InIr2Mg2 (Immm, no. 71) | r2SCAN | DOS at the Fermi level: 0.32 per eV per atom
AsZnZr2 (P2_1/m, no. 11) | r2SCAN | C46: -27.3 GPa
MoO4Ta (Cmmm, no. 65) | r2SCAN+U | hole effective mass along the b axis: 1.4 mₑ | hole effective mass along the c axis: 3.1 mₑ | mh* (∥ a): 3.3 mₑ
As2La4Si (I-42d, no. 122) | r2SCAN+rVV10 | mean atoms-in-molecules (AIM) basin volume for La: 24.2 Å^3 | mean atoms-in-molecules (AIM) basin volume for Si: 33.3 Å^3 | mean atoms-in-molecules (AIM) basin volume for As: 32.8 Å^3
Co3Ga2Ge2 (Immm, no. 71) | r2SCAN | net spin moment: 0.21 μB/atom
Ag5InMg7 (Imm2, no. 44) | r2SCAN | reflectance at 450 nm: 82 % | reflectance at 550 nm: 85 % | reflectance at 633 nm: 83 % | reflectance at 650 nm: 83 %
KO12Sb3Sr4 (Im-3m, no. 229) | r2SCAN | first-neighbor distance r(Sb–O): 1.85 Å | first-neighbor distance r(K–O): 2.29 Å | first-neighbor distance r(Sr–O): 2.93 Å
B2La3N3Pt2 (I4/mmm, no. 139) | r2SCAN | 5d-projected local density of states at the Fermi level per eV per lanthanum atom: 0.33 | 4f-projected local density of states at the Fermi level per eV per lanthanum atom: 0.051 | 5d-projected local density of states at the Fermi level per eV per platinum atom: 0.15 | 2p-projected local density of states at the Fermi level per eV per boron atom: 0.16 | 2p-projected local density of states at the Fermi level per eV per nitrogen atom: 0.069
Al4MgY (Immm, no. 71) | r2SCAN | C11: 157 GPa | C12: 40.9 GPa | C13: 39.7 GPa | C22: 97.1 GPa | C23: 22.8 GPa | C33: 178 GPa
AgBaSe2 (P4/nmm, no. 129) | r2SCAN+rVV10 | mean atoms-in-molecules (AIM) basin volume for Ag: 19.9 Å^3 | mean atoms-in-molecules (AIM) basin volume for Ba: 25.8 Å^3 | mean atoms-in-molecules (AIM) basin volume for Se: 29.6 Å^3
Au2Pd3Y2 (C2/m, no. 12) | r2SCAN | interband part of Im ε(ω) at a photon energy of 3 eV: 12 | interband part of Im ε(ω) at a photon energy of 5 eV: 9.0
V6FeIr (Pm-3) | r2SCAN | density of states at the Fermi energy including spin-orbit interaction: 0.62 per eV per atom | spin-orbit-corrected cohesive energy E_coh: 5.17 eV per atom
Cs2PbSe4Zn2 (C2/m, no. 12) | r2SCAN+rVV10 | zz component of the Zn electric-field-gradient tensor in its principal axis system: -3.74 ×10²¹ V/m² | EFG asymmetry parameter η at the Zn site: 0.46 | absolute value of the nuclear quadrupole coupling constant of zinc: 11.0 MHz | highest ν_NQR(Zn): 3.19 MHz
Bi2O3 (P4_2/nmc, no. 137) | r2SCAN | effective mass of electrons: 0.33 mₑ
Ca2ClH3 (P-3m1, no. 164) | r2SCAN | E above hull: 19 meV per atom | E_coh per atom: 3.27 eV per atom | density ρ: 2.35 g/cc
AlO4Sb (I4_1md, no. 109) | r2SCAN | K/μ: 1.70 | speed of longitudinal sound waves: 8.30 km s⁻¹ | speed of sound (transverse waves): 4.77 km s⁻¹ | mean acoustic wave velocity: 5.29 km s⁻¹ | Debye temp.: 727 K | κL,min: 2.1 W m-1 K-1